Simulation summary

- Cu2ZnAlSe4 (I-42m), neutral Se interstitial, 32-atom cell: HSE DOS within ~0.4 eV of E_F 0.377 states/eV per atom
- HfTiTa₂Ge₂ (I4mm): MS2 DOS within ~0.4 eV of E_F 0.538 states/eV per atom
- Co4Pd3Ni3 (Cm): r²SCAN DOS within ~0.4 eV of E_F 0.971 states/eV per atom, spin polarisation of the electronic states near the Fermi level -72.68 %, maximum local spin moment 2.111 μB
- Sr₃Au₂ (R3̄), point defect In_{Au}, 1 in 12: r²SCAN+SOC DOS within ~0.4 eV of E_F 0.685 states/eV per atom
- Ta₁₁Ru (C2/m): GGA-PBEsol DOS within ~0.4 eV of E_F 1.042 states/eV per atom
- Nb₅TiC₆ (C2/m): HSE DOS within ~0.4 eV of E_F 0.266 states/eV per atom
- Cu (Fm-3m), V substituting for Cu, 12.5% V: TM DOS within ~0.4 eV of E_F 0.578 states/eV per atom, spin polarisation of the electronic states near the Fermi level 31.43 %, net spin magnetization integrated over the cell 2.841 μB, maximum local spin moment 2.042 μB
- CaLa₂Ag₆ (P6/mmm): rMS-RPBEl DOS within ~0.4 eV of E_F 0.646 states/eV per atom